- gas-phase dissociative ionization e⁻ + VCl3(SMe) → VCl3 + SMe⁺ + 2 e⁻: B2GP-PLYP-D3(BJ)//ωB97X-D3(BJ) (remark: not checked against measurements) thermochemical threshold energy at 0 K 11.84 eV
- gas-phase dissociative electron attachment e⁻ + OsMe3 → OsMe2⁻ + CH3: B2GP-PLYP-D3(BJ)//ωB97X-D3(BJ) (remark: not checked against measurements) thermochemical threshold energy at 0 K 1.60 eV
- gas-phase ion-pair dissociation e⁻ + AlCl3(PH3) → AlCl2(PH3)⁺ + Cl⁻ + e⁻: B2GP-PLYP-D3(BJ)//ωB97X-D3(BJ) (remark: not checked against measurements) thermochemical threshold energy at 0 K 7.88 eV
- dissociative attachment of a free electron to RhFCl2 (gas phase, products RhCl2⁻ and F): CCSD(T)//ωB97X-D3(BJ) (remark: not checked against measurements) thermochemical threshold energy at 0 K -0.48 eV
- dissociative electron ionisation of an isolated AsH molecule into As⁺, neutral H and 2 outgoing electrons: PBE0-D3(BJ)//ωB97X-D3(BJ) (remark: not checked against measurements; an atom's spin-orbit lowering may be too small) thermochemical threshold energy at 0 K 12.56 eV
- gas-phase dissociative ionization e⁻ + TiMeCl2 → TiMeCl⁺ + Cl + 2 e⁻: CCSD(T)//ωB97X-D3(BJ) (remark: not checked against measurements) thermochemical threshold energy at 0 K 12.26 eV
- loss of F⁻ on electron attachment to an isolated CF3CF=CHF molecule to leave neutral CF3CCHF, parent molecule: (Z)-1,2,3,3,3-pentafluoropropene: CCSD(T)//ωB97X-D3(BJ) (remark: not checked against measurements) thermochemical threshold energy at 0 K 1.85 eV
- gas-phase reaction e + Y(SiH3)Cl2 → SiH3⁺ + YCl2 + 2e: r2SCAN-D4//ωB97X-D3(BJ) (remark: not checked against measurements) thermochemical threshold energy at 0 K 10.64 eV
- gas-phase dissociative ionization e⁻ + ZnH(OiPr) → Zn(OiPr) + H⁺ + 2 e⁻: CCSD(T)//ωB97X-D3(BJ) (remark: not checked against measurements) thermochemical threshold energy at 0 K 17.06 eV
- gas-phase dissociative electron attachment e⁻ + Mo(dmae) → Mo⁻ + dmae, dmae: 2-dimethylaminoethoxo: ωB97M-V//ωB97X-D3(BJ) (remark: not checked against measurements) thermochemical threshold energy at 0 K 2.68 eV
- gas-phase dissociative electron attachment e⁻ + SnCl4(PMe3) → SnCl3(PMe3)⁻ + Cl: ωB97M-V//ωB97X-D3(BJ) (remark: not checked against measurements) thermochemical threshold energy at 0 K 0.07 eV
- gas-phase dissociative ionization e⁻ + Hf(OMe)4(NHMe2) → Hf(OMe)3(NHMe2) + OCH3⁺ (rearranged) + 2 e⁻: B2GP-PLYP-D3(BJ)//ωB97X-D3(BJ) (remark: not checked against measurements) thermochemical threshold energy at 0 K 12.40 eV